Simulation summary

rhombohedral lithium strontium zinc silicide (Li$_2$SrZn$_2$Si$_2$) (R$\bar{3}$m, no. 166), (0001) surface plane | r²SCAN | γ$_{surf}$ 0.42 J m⁻²
B2 ScPt(211) surface (Pm$\bar{3}$m, no. 221) | r²SCAN | γ$_{surf}$ 1.40 J m⁻²
tetragonal La$_2$Mn$_2$O$_3$Se$_2$(105) surface (I4/mmm, no. 139) | r²SCAN | γ$_{surf}$ 0.75 J m⁻²
orthorhombic La$_2$GeP(111) surface (Cmcm, no. 63) | r²SCAN (remark: perhaps lowered by a distortion) | γ$_{surf}$ 0.71 J m⁻²
orthorhombic CFC-13(021) surface (Cmc2$_1$, no. 36) | r2SCAN+rVV10 | γ$_{surf}$ 0.10 J m⁻²
tetragonal ZnAl$_2$GeN$_4$(110) surface (I$\bar{4}$2m, no. 121) | r2SCAN+rVV10 | γ$_{surf}$ 2.48 J m⁻²
tetragonal Cu$_2$GaBS$_4$(110) surface (I$\bar{4}$, no. 82) | r²SCAN | γ$_{surf}$ 0.48 J m⁻²
orthorhombic hafnium gallium carbide (Hf$_4$GaC$_2$) (Cmcm, no. 63), (001) surface plane | r²SCAN | γ$_{surf}$ 2.17 J m⁻²
cubic Ga$_8$SbAs$_7$(331) surface (F$\bar{4}$3m, no. 216) | r²SCAN (remark: may be polar) | γ$_{surf}$ 0.85 J m⁻²
tetragonal magnesium mercury telluride (MgHg$_4$Te$_5$) (I$\bar{4}$, no. 82), (132) surface plane | r2SCAN+rVV10 | γ$_{surf}$ 0.30 J m⁻²
cubic rhenium monosilicide(210) surface (P2$_1$3, no. 198) | r²SCAN | γ$_{surf}$ 2.62 J m⁻²
tetragonal zinc aluminum telluride(101) surface (I$\bar{4}$, no. 82) | r²SCAN (remark: may be polar) | γ$_{surf}$ 0.39 J m⁻²